Computed values

DFT (LDA) run on rhombohedral intermetallic BaPdAg2 (R-3m, No. 166) finished: volume per atom = 24.2 Å3/atom
DFT (PBEsol) run on Hf3P4 (I-43d) finished: theoretical energy gap = 0.00 eV
SCAN+rVV10 run on monoclinic PbS2Se2Si (C2, No. 5) finished: volume per atom = 27.1 Å3/atom
DFT (PBEsol) run on Zn3Ir (I4/mmm), on the lattice of Zn3Al finished: average DOS within approximately ±0.2 eV of the Fermi level = 0.394 states/eV per atom, mean carrier speed at the Fermi energy = 6.611 10⁵ m/s, ħω_p (directional average) = 5.794 eV, unscreened plasma energy in the basal plane = 5.476 eV, intraband plasma frequency ω_p (E ∥ c) = 6.384 eV, (ρλ)_avg over directions = 10.35 10⁻¹⁶ Ω m²
DFT (r2SCAN) run on trigonal Li2Nb2Se3Te (P3m1, No. 156) finished: formation enthalpy = -1.11 eV/atom
r2SCAN-L run on tetragonal ZnFeSe2 (zinc iron selenide) (P-4m2, No. 115) (remark: not the ground state) finished: magnetization M = 1.00 Bohr magnetons per atom
MACE-MPA-0+D3(BJ) (machine-learned potential) run on rhombohedral MgCdZn3Te5 (magnesium cadmium zinc telluride) (R3m, No. 160) (remark: without LO-TO splitting) finished: ω_max(Γ) = 267 1/cm
DFT (LDA) run on trigonal Al3AsInSb3 (P3m1, No. 156) finished: bulk elastic modulus = 56 GPa